Computed values

When an adlayer of NO on Si-terminated IrSi(011) (axes b < a < c) (1.57 nm² cell) is calculated with rev-vdW-DF2 (remark: not checked against measurements; the program warned about an electronic state), the integral adsorption energy per adsorbate at 10.2 nm⁻² (negative if bound) is -1.30 eV.
We ran DFT (r2SCAN) on a Zn atom (bonded to 4 O; 2.86 Å from the defect) at interstitial H (charge +1; as a hydroxyl; nearest metals Ga at 2.3 Å, Zn at 2.6 Å, Ga at 2.7 Å, Zn at 2.9 Å and Zn at 3.1 Å) in amorphous Ga-Zn oxide (Ga:Zn = 1:5) (remark: such values missed their lab check; a learned potential made the glass) and found that its ⁶⁷Zn quadrupole coupling constant (C_Q) is 6.6 MHz and its EFG asymmetry parameter η is 0.77.
We ran RPBE//rev-vdW-DF2 on the dissociation of SiH3N(C(CH3)(NCH(CH3)2))(CH(CH3)2)* into iPr-amd* and SiH3* on Si-terminated CoSi2(111) (iPr-amd: N,N'-diisopropylacetamidinate) (remark: the reactant is unbound in this method, so this means little) and found that its intrinsic activation energy of the surface step, from the adsorbed reactant is 0.63 eV.
When an O atom (bonded to 3 In and 1 Ga at 1.87 to 2.44 Å) in a-InGaZnO (In:Ga:Zn = 2:2:1) (defect-free quenched configuration #4) is calculated with LAK on r2SCAN geometries (remark: such values missed their lab check; a learned potential made the glass), the ¹⁷O QCC (C_Q) is 2.45 MHz.
When a substitutional iridium impurity at the ruthenium site in B2 ruthenium aluminide (space group Pm-3m) is calculated with DFT (r2SCAN) (remark: not checked against measurements), the Ω_rel is 0.1 Å^3, the dE_f/dε for biaxial strain in the (001) plane, tension positive is -1 meV/% and the strain coefficient of the formation energy for uniaxial stress along [100], tension positive is 0 meV/%.
We ran r2SCAN+rVV10//rev-vdW-DF2 on NCCN* → 2 CN* on Ir(111) (remark: not checked against measurements) and found that its reaction energy with each species adsorbed separately is -0.72 eV.
When cleavage of a bond to Cl in SiCl3N(C(CH3)(NCH3))(CH3)* forming SiCl2N(C(CH3)(NCH3))(CH3)* and Cl* on NiSi(111) terminated by a mixed Ni/Si layer is calculated with rev-vdW-DF2 (remark: this method missed its lab check), the transition-state energy relative to the gas-phase reactant is -0.45 eV.
When an individual P atom on the (0001) surface of Co is calculated with r2SCAN+rVV10 (remark: not checked against measurements; the program warned about an electronic state), the atomic adsorption energy with respect to the isolated atom (negative means binding) is -4.773 eV.
When clean Ca-terminated CaSi(010) surface (CrB-type structure) (surface termination: first layer 0.75 Å above second layer ((Si)), primitive in-plane cell) is calculated with PBEsol + Boltzmann transport (remark: the same calculation in r2SCAN missed its lab check on pure metals), the fraction of drift momentum lost in surface scattering, 1 - p (0 if specular) is 0.025, the excess resistivity × film thickness per surface, thick-film limit, mean over current directions is 0.66 μΩ cm nm, the (ρ_film − ρ0)·t/2 for a thick film with two identical surfaces, j ∥ [001] is 0.92 μΩ cm nm, the (ρ_film − ρ0)·t/2 for a thick film with two identical surfaces, j ∥ [100] is 0.40 μΩ cm nm, the unrelaxed 1 − p, with p the Fuchs specularity parameter (0 for specular reflection) is 0.027 and the slope of film resistivity versus inverse thickness per surface, thick-film limit, if surface scattering were fully diffuse is 26.29 μΩ cm nm.
We ran hybrid DFT (HSE06) on the •Ge≡Ge3 defect near the Al2O3/Ge(001) interface (0.7 Å into the Ge from interface 1, the upper (001) face of Ge against Al2O3, total charge 0, reaction: Ge-H → bare Ge + H in a nearby bond) (remark: one path at one site in one model; the bonds that change differ from those named; may include a change elsewhere in the stack; more than one step, with one saddle converged; not checked against measurements) and found that its energy barrier from the initial state to the transition state is 1.24 eV and its ETS − EFS is 0.38 eV.
When Co on Ga's site in β-Ga2O3 (space group C2/m) (charge +1, spin 1/2, on the Ga site with 6 O at a mean 2.00 Å, about Cs symmetry, nucleus: Co with 6 O at 1.84 to 1.95 Å, part of the defect and with the most spin) is calculated with hybrid DFT (HSE06) (remark: transition-metal guests' couplings missed their lab check; the orbital term is left out, and may be large), the isotropic hyperfine coupling constant of ⁵⁹Co is -106 MHz and the axial hyperfine interaction constant b for Co-59 (A∥ = a + 2b) is -136 MHz.
We ran harmonic transition-state theory on rev-vdW-DF2 on the reaction Co(CH3C(CH2)CH3)Cl* → CoCl* + CH3C(CH2)CH3* on Al/Co-terminated CoAl(110) (remark: this method missed its lab check on barriers; the program warned about an electronic state; the saddle has no imaginary mode on a rigid slab) and found that its log10 kb (s⁻¹ per site, unit coverages) at 300 °C is 3.9.
When the reaction cyclo[C(CH3)(SiCl2)CHCHCHCH]* → cyclo[C(CH3)(SiCl)CHCHCHCH]* + Cl* on Sc/Si-terminated ScSi(010) (axes c < a < b) is calculated with rev-vdW-DF2 (remark: this method missed its lab check), the intrinsic activation energy of the surface step, from the adsorbed reactant is 0.30 eV.
We ran ωB97X-D3(BJ) on gaseous PtO2 (name: platinum dioxide) and found that its stockholder (Hirshfeld) charge on Pt is 0.47 e and its net charge on each O atom from Hirshfeld population analysis is -0.24 e.
When an O atom (bonded to 1 In and 2 Ga; 3.66 Å from the defect) at interstitial H (charge -1; as a hydroxyl; nearest metals Ga at 2.4 Å, In at 2.5 Å, In at 2.6 Å, In at 2.8 Å and Ga at 3.0 Å) in amorphous InGaZnO4 with a low mass density of 4.75 g cm⁻³ is calculated with DFT (r2SCAN) (remark: not checked against measurements; a learned potential made the glass; it may ionize in a larger cell; metals trap two of the electrons, and in HSE06 such forms are almost never as stable as charge +1; without the cell's charged background, about 0.2 eV higher per unit of positive charge; with the core hole its sign may differ), the initial-state O 1s core-level binding energy shift relative to the O average in the defect-free film is 0.58 eV and the ΔEB(O 1s, initial state) with respect to the same site in the defect-free cell is -0.02 eV.
We ran PBE0-D3(BJ)//ωB97X-D3(BJ) on the gas-phase reaction SiCl(CH3)3 + Si(OH)(OSiH3)3 → Si(CH3)3(OSi(OSiH3)3) + HCl (second reactant: a molecular model of a lone silanol; surface modeled: silica) (remark: not checked against measurements) and found that its activation enthalpy ΔH‡ at 298 K for the singlet pathway from isolated reactants is 95.3 kJ/mol.